First-principles data

crystal & symmetry & case & theory & remark & result \\
\hline
amorphous gallium zinc oxide with an atomic Ga:Zn ratio of 1:1 & - & Zn atom (bonded to 4 O; 3.64 Å from the defect) at interstitial H (charge -1; as H on metal; nearest metals Zn at 1.6 Å, Zn at 1.7 Å, Ga at 2.8 Å, Ga at 3.3 Å and Zn at 3.4 Å) & HSE06 on r2SCAN geometries & such values missed their lab check; a learned potential made the glass; usually not the lowest form at this charge; includes a lasting rearrangement of the glass & QCC C_Q for Zn-67 20.5 MHz \\
zinc-blende GaAs & F-43m & Si on As's site next to Si on As's site, in its lowest form at each charge & hybrid DFT (HSE06) & - & lowest principal value of the force dipole tensor at defect charge q = -1, Fermi level at the top of the valence band (positive when it dilates the crystal) -5.0 eV; elastic dipole P_mid (intermediate eigenvalue, positive for outward expansion of the crystal), charge -1, EF = VBM 1.3 eV; largest elastic dipole eigenvalue at charge -1, Fermi energy at the valence-band maximum (positive if the lattice expands) 1.8 eV \\
Si40C44H60 model of a-SiC:H at 42 at% H & - & reaction Si-CH3 + HBr → Si-Br + CH4 of one molecule with one Si-CH3 bond, bond with min. ETS among those tested & r2SCAN on r2SCAN+rVV10 geometries & barely checked against measurements; the glass is a bond-switching model; probably about 0.2 eV too low, to judge by coupled cluster on molecules; a higher saddle may lie on the way & activation energy relative to the molecule's lowest-energy state next to the bond 0.70 eV \\
GaInO4Zn & P2/m & Hf(In)–Zn(Ga) pair, Ga and Zn ordered in rows, charge +1, spin 1/2, on the In site with 6 O at a mean 2.19 Å, about Cs symmetry, nucleus: Zn with 5 O at 1.96 to 2.20 Å, 2.05 Å from the atom with the most spin, mean of 2 alike & DD-PBE0 on HSE06 geometries & - & eQV_zz/h (⁶⁷Zn) 17.4 MHz; site spin magnetisation (Voronoi-cell integration) -0.002 electrons \\
near-interfacial V_O defect with one N atom added, a-Hf0.5Zr0.5O2 on a-SiO2 & - & within non-crystalline Hf0.5Zr0.5O2, 1.2 Å from interface no. 1 & hybrid DFT (HSE06) & one site in one model & total spin magnetization in charge state 0 1 Bohr magnetons; minimum bond length at the N atom (N–Hf bond), charge state 0 2.140 Å; IAO partial charge on N (charge state 0) -0.69 e; largest atomic Hirshfeld spin population, on N, charge state 0 0.75 Bohr magnetons \\
the aqueous cleavage of the Si-O bond of SiF3-OSiF3 (a cluster model of SiO2) by H3PO4 & - & 3 further explicit waters, etchant at 1 mol/L, associative path & B3LYP-D4/C-PCM & this method missed its lab check & ΔG(lower → upper point) at T = 25 °C using the barrier-determining pair from ωB97M-V 39.5 kJ mol⁻¹ \\
Si0.5Ge0.5(100)(2×1) with two Cl per dimer (one on each atom) & - & etch step (*Ge)2GeCl2 → the surface without it + GeCl2(g) (GeCl2 leaving; once the site has reacted with 1 HCl), at the Ge that starts bonded to Cl at 2.17, Cl at 2.18, Ge at 2.45 and Ge at 2.46 Å, whose 2.45 Å bond breaks, whose 2.46 Å bond breaks, 1.22 nm² cell & rev-vdW-DF2//r2SCAN+rVV10 & r2SCAN+rVV10 missed its lab check on desorption; includes the strain of a crowded layer; one random arrangement of the alloy & rxn energy (to sep. products) 1.24 eV; E_des of the gaseous product 0.52 eV \\
pristine (100) face of MgO & - & ordered monolayer of the alcohol C18H38O (R-OH → RO* + H*, R = octadecyl, H* on a surface anion), 3.25 molecules per square nanometre, with 2 in the computational cell & rev-vdW-DF2 & not checked against measurements; protons moved, so the layer isn't quite the equation's product & grafting energy per molecule from the vapour onto the ungrafted surface (favourable when negative) -2.17 eV; grafting energy per unit area from the vapour onto the ungrafted surface (negative = favourable) -7.0 eV/nm² \\